Calculations on a C atom (in C4F5; bonded to 2 C, and to Si of the surface) of reacted hexafluorobutadiene (split into C4F5 (on Si) and F (on Si)) on (OH + H)/Si(100)-(2×1) (one pair per dimer, all OH on one side of the row) (coverage 0.85 per nm²) with HSE06 ΔSCF on r2SCAN+rVV10 geometries (remark: its lab check passed, but had no case like this; other products may be lower) yield a C 1s binding energy (referenced to the vacuum level of the adsorbate-free surface, calibrated to one measured line) of 289.49 eV.

With B2GP-PLYP-D3(BJ)//ωB97X-D3(BJ), we obtain for gaseous AsH2(NHtBu) (name: (tert-butylamino)arsine) (remark: not checked against measurements) a first vertical ionization energy of 8.72 eV.

With LAK on r2SCAN geometries, we obtain for a Ga atom (neighbours O at 1.81, 1.84 and 1.86 Å; nearest metal Zn at 2.86 Å; 3.67 Å from the defect) with the most spin in its sphere at an O vacancy holding one H (charge 0; as H on metal; the missing O was bonded to 1 In and 3 Zn; nearest metals Zn at 1.9 Å, Zn at 2.2 Å, In at 2.2 Å, Zn at 2.4 Å and Zn at 3.2 Å) in amorphous indium gallium zinc oxide with an atomic ratio of In:Ga:Zn = 2:1:3 (remark: not checked against measurements; a learned potential made the glass; it may ionize in a larger cell; the isotropic part lacks core polarization; this form is never the stable one in HSE06) a ⁶⁹Ga Fermi-contact hyperfine constant of 1620 MHz, a principal value of A(⁶⁹Ga) with the smallest magnitude of 1550 MHz, an intermediate-magnitude principal value of the ⁶⁹Ga hyperfine tensor of 1554 MHz and a principal ⁶⁹Ga HFCC (largest in magnitude) of 1756 MHz.

With r2SCAN ΔSCF on r2SCAN+rVV10 geometries, we obtain for a C atom (in C5HF6O2; bonded to O and 2 C; one of 2 alike) of reacted hexafluoroacetylacetone (enol) (split into C5HF6O2 (on Mo) and H (on O)) on Mo(110), with half a layer of O in threefold hollows (2×1) (coverage 0.89 per nm²) (remark: not checked against measurements; other products may be lower) a core-level C 1s binding-energy shift (relative to C bonded to O and 2 C in gaseous Hhfac, 1.31, 1.36 and 1.52 Å from its heavy neighbours, after adding the adsorbate-free surface's work function) of -4.51 eV, an initial-state part of the C 1s shift (relative to C bonded to O and 2 C in gaseous Hhfac, 1.31, 1.36 and 1.52 Å from its heavy neighbours, after adding the adsorbate-free surface's work function) of -0.84 eV and a final-state (screening) part of the C 1s shift (relative to C bonded to O and 2 C in gaseous Hhfac, 1.31, 1.36 and 1.52 Å from its heavy neighbours, after adding the adsorbate-free surface's work function) of -3.67 eV.

With ωB97X-D3(BJ), we obtain for gaseous SiH2(iBu) (name: dihydrido(isobutyl)silicon) a ZPE of 3.756 eV.

Calculations on Sn on In's site next to a vacancy of O in InGaZnO4 (space group P2/m) (with its cations ordered, on the In site with 6 O neighbours at a mean 2.19 Å and the O site with 3 In + 1 Zn neighbours at a mean 2.12 Å, net spin 1 μB at charge +2 and 0 μB at charge +1) with HISS + one-dimensional multiphonon theory with HSE06 coupling (remark: one charge is never the lowest (negative U); the pair isn't bound at some charges; such values missed their lab check badly, and real capture can be far faster) yield a σp (direct multiphonon, 300 K, q = +1) of 1.6e-24 cm².

Calculations on dissociation of adsorbed CH3Cl into CH3* and Cl* on Si-terminated t-WSi2(112) (tetragonal) with harmonic transition-state theory on r2SCAN+rVV10//rev-vdW-DF2 (remark: the same calculation in rev-vdW-DF2 missed its lab check on barriers) yield a log10 of the forward rate constant in s⁻¹ at 200 °C of 5.0, a log10 of the forward rate constant in s⁻¹ at 300 °C of 6.2, a log10 of the forward rate constant in s⁻¹ at 400 °C of 7.0, a log10 of the reverse rate coefficient in s⁻¹ per surface site at 300 °C, for unit coverages of the reacting species of -16.6 and a log10 γ at 300 °C, γ = reaction probability per gas-surface collision of -4.9.

Calculations on NbInS2 (space group P-6m2, no. 187) (r2SCAN structure) with PBEsol + Boltzmann transport with a constant mean free path (remark: the same calculation in r2SCAN missed its lab check) yield a 295 K ordinary Hall coeff. (low field, B along a, − for electrons, + for holes) of 1.82 ×10⁻¹⁰ m³/C, an ordinary Hall coefficient R0 in the low-field limit (T = 295 K, H ∥ c, negative for electrons) of 2.16 ×10⁻¹⁰ m³/C and an ordinary Hall coefficient R0 in the weak-field limit at 295 K, averaged over directions (negative for electron-like carriers) of 1.94 ×10⁻¹⁰ m³/C.

With r2SCAN-D4//ωB97X-D3(BJ), we obtain for the gas-phase dissociative electron attachment e⁻ + P2H4 → PH2PH + H⁻ (parent molecule: diphosphane) (remark: not checked against measurements) a reaction threshold energy from thermochemistry at 0 K of 2.48 eV.

With rev-vdW-DF2, we obtain for CHCHCHC(a) → CHCHCC(a) + H(a) on the Si-terminated (111) face of CoSi2 a d(C–H) at the transition state for the bond being cleaved of 1.58 Å, a magnitude of the imaginary frequency at the transition state in the rigid-slab approximation of 961 cm^-1, a transition-state net Bader charge of the adsorbate of -1.99 e and a zero-point vibrational energy correction to the forward reaction barrier of -0.18 eV.

With r2SCAN+rVV10, we obtain for one CH4 molecule in glassy SiO2 (at one cell's bottleneck, in a ring of 7 Si and 7 O atoms, centred 2.26 Å from the nearest atom of the undisturbed glass, closest contact H to O 2.13 Å, at the transition state) (remark: a learned potential made the glass) a harmonic wavenumber ν̃ of the 7th highest guest mode in a rigid glass matrix of 1370 cm^-1, a harmonic wavenumber ν̃ of the 8th highest guest mode in a rigid glass matrix of 1340 cm^-1, a harmonic wavenumber ν̃ of the 9th highest guest mode in a rigid glass matrix of 1320 cm^-1, a harmonic wavenumber ν̃ of the 10th highest guest mode in a rigid glass matrix of 600 cm^-1, a harmonic wavenumber ν̃ of the 11th highest guest mode in a rigid glass matrix of 450 cm^-1 and a harmonic wavenumber ν̃ of the 12th highest guest mode in a rigid glass matrix of 370 cm^-1.

Calculations on Ge on Al's site at the inversion domain boundary of the type IDB* on (10-10) in AlN (space group P63mc) (charge +1) with HSE06 on r2SCAN geometries (remark: not checked against measurements) yield an E_seg at the site nearest the fault plane, negative for binding of 0.109 eV and a minimum segregation energy among sites near the fault, negative if attractive of -0.017 eV.

With r2SCAN+rVV10, we obtain for single S vacancy in a freestanding 1T-SnS2 monolayer (remark: such values missed their lab check) a (+1/+2) defect level above the top of the valence band of 0.61 eV, a (+1/+2) defect level below the bottom of the conduction band of 1.34 eV, a charge-state transition energy E(+2/+1) on the absolute vacuum scale of -6.50 eV, a (0/+1) defect level above the top of the valence band of 1.01 eV, a (0/+1) defect level below the bottom of the conduction band of 0.94 eV and a charge-state transition energy E(+1/0) on the absolute vacuum scale of -6.10 eV.

With ωB97M-V with measured sublimation enthalpies, we obtain for the reaction Ru(C6H6)(chd)(g) + 31 O3(g) → Ru(s) + 12 CO2(g) + 31 O2(g) + 7 H2O(g) (chd: 1,3-cyclohexadiene) (remark: this method missed its lab check) a heat of reaction at 298 K (ΔH) of -126.83 eV.

With ωB97M-V/SMD//B3LYP-D4, we obtain for the second transition state in the aqueous cleavage of the Si-H bond of Si(GeH3)2F-H (a cluster model of SiGe) by HF2⁻ (3 further explicit waters, etchant at 1 mol/L, associative path; at this point: Si-F forms and H transfer) a Wiberg index of the scissile Si–H bond to the leaving group of 0.83, an intrinsic atomic orbital (IAO) charge on the Si center of 1.05 e, an IAO-derived partial atomic charge on the H being displaced of -0.25 e and a Wiberg bond order of the Si–F bond being formed of 0.17.

Calculations on the reaction CoCp(CO)2(g) + 2 Al(C2H5)3(g) → CoAl(s) + Al(C2H5)2Cp(g) + 2 C2H4(g) + 2 C2H6(g) + 2 CO(g) with ωB97M(2) with measured sublimation enthalpies and rev-vdW-DF2's formation energy of the solid (remark: the same calculation in ωB97M-V missed its lab check) yield a heat of reaction at 298 K (ΔH) of 1.72 eV.